formula; symmetry; system; method; remark; surface energy [J/m²]
Ba8Ca; I4/mmm; (101) surface, 11.2 Å film; r2SCAN+SOC; doubtful: it includes the strain energy of another functional's geometry; 0.39
K2PdS2(010); Cmc2_1; d_slab = 11.5 Å; PET-MAD-S 1.6 (machine-learned potential); -; 0.62
Ni2Ag2In5Bi; P3m1; (11-20) surface, 4.5 Å film; SevenNet-0 (machine-learned potential); -; 0.40
fergusonite LuNbO4(010); -; d_slab = 10.8 Å; r2SCAN; -; 1.35
YScPt2(110); Fm-3m; d_slab = 7.1 Å; PET-OMat-S (machine-learned potential); -; 0.97
BeCdHgS3; P3m1; (11-20) surface, 7.8 Å film; LDA; doubtful: it includes the strain energy of another functional's geometry; 0.29
Zr5Ga3(101); I4/mcm; d_slab = 11.9 Å; r2SCAN; -; 1.74
In4AlP4Sb(100); I-4m2; d_slab = 6.3 Å; PET-OMat-S (machine-learned potential); -; 0.56
YAu2Ga2; I4/mmm; (100) surface, 4.0 Å film; PET-MAD-S 1.6 (machine-learned potential); -; 1.16
Ag8Sn3(100); C2/m; d_slab = 4.5 Å; r2SCAN+SOC; -; 0.85
NbW2Mo8(100); C2/m; d_slab = 16.8 Å; r2SCAN; -; 3.72
AuSnInSe3(010); Cmcm; d_slab = 13.9 Å; HSE06; -; 0.15
ScTiCu4Al2(110); I4_1/amd; d_slab = 6.4 Å; MACE-MPA-0 (machine-learned potential); -; 1.52
Pd4Cu5; I4/mmm; (100) surface, 8.0 Å film; SOGGA; -; 2.10
Zr8Au(100); I4/mmm; d_slab = 19.1 Å; EAM (force field); -; 1.49
Mg3WRh4; I4/mmm; (100) surface, 10.9 Å film; r2SCAN+D3(BJ)-ATM; doubtful: it includes the strain energy of another functional's geometry; 2.15
Mg2Ga(10-10); P6_3/mmc; d_slab = 10.8 Å; PBEsol; -; 0.65
TiNbVIr(110); F-43m; d_slab = 10.9 Å; PBEsol; -; 2.70
HfTi3As2P2(11-20); P3m1; d_slab = 8.9 Å; PET-MAD-S 1.6 (machine-learned potential); -; 1.79
WCuAl(0001); P3_112; d_slab = 10.6 Å; r2SCAN+SOC; doubtful: it includes the strain energy of another functional's geometry; 1.80
AgSn5(010); Cmmm; d_slab = 7.3 Å; WC; doubtful: it includes the strain energy of another functional's geometry; 0.40
LuScO3(100); Pnma; d_slab = 8.4 Å; r2SCAN; -; 1.52
YInSe3(010); P2_1/m; d_slab = 6.2 Å; HSE06; -; 0.53
Ti6SnSb2(10-10); P-62m; d_slab = 12.4 Å; PBEsol; -; 1.73
CrIr(11-20); P-6m2; d_slab = 12.0 Å; PBEsol; -; 3.45
Hf6MoAl; I4/mmm; (100) surface, 9.0 Å film; MACE-MPA-0 (machine-learned potential); -; 1.71
CdSe(001); P4_2/mnm; d_slab = 6.5 Å; HSE06; -; 0.35
BaAgSb; I41md; (100) surface, 4.7 Å film; HSE06; doubtful: it includes the strain energy of another functional's geometry; 0.57
SrZrPI(11-20); R3m; d_slab = 6.1 Å; PET-OMat-S (machine-learned potential); -; 0.49
fluorite-type NpH2(111); -; d_slab = 5.9 Å; r2SCAN; not the ground state; 0.90
PtBiS; P213; (001) surface, 6.3 Å film; r2SCAN+SOC; doubtful: it includes the strain energy of another functional's geometry; 0.45
YRh2Sn(100); I4/mmm; d_slab = 8.9 Å; HSE06; doubtful: it includes the strain energy of another functional's geometry; 1.24